Computed values

With PET-OMat-S (machine-learned potential), we obtain for cadmium chromium sulfide thiospinel (biaxial ε∥ = -1%, (001) plane) an E_strained − E_unstrained of 1.064 meV/atom and an avg. in-plane stress (+ = tension) of -0.914 GPa.
Calculations on PbSrTa2O6 [P4/mmm] (-0.75% biaxial strain in the (110) plane) with PET-OMAD-S (machine-learned potential) yield an E_strained − E_unstrained of 1.134 meV/atom and an avg. in-plane stress (+ = tension) of -1.934 GPa.